TiSnO₄ in Cmm2 was studied in r2SCAN, where its high-frequency dielectric constant ε∞ used in the polaron model equals 5.06, its ε_static (polaron model input) equals 28.5 and its average LO phonon energy equals 80 meV.
ordered Mg₀.₂₅Cd₀.₂₅Zn₀.₅Se in I4̄2m was studied in r2SCAN, where its high-frequency dielectric constant ε∞ used in the polaron model equals 5.78 and its ε_static (polaron model input) equals 8.9.
sulvanite copper niobium selenide in P4̄3m was studied in perturbation theory for the dielectric response (r²SCAN), where its high-frequency dielectric constant ε∞ used in the polaron model equals 7.18.
Within perturbation theory for the dielectric response (r²SCAN), AgZn₂AlSe₄ in I4̄2m is found to have a high-frequency dielectric constant ε∞ used in the polaron model of 6.34.